O4SiSn (space group No. 109)
functional: MACE-MPA-0+D3(BJ) (machine-learned potential)
remark: doubtful: the cell and its end members may not have kept one structure
energy relative to the composition-weighted average of SnO2 and SiO2 in their P42/mnm forms: 124.2 meV atom⁻¹